First-principles data

r2SCAN predicts that a (1 0 0) slab of niobium gallium silicide (NbGaSi) [Fdd2] has a work function of 4.0 eV.

r2SCAN predicts that a (5 1 0) slab of tin antimonide (Sn4Sb) [C2/m] has a work function of 4.4 eV.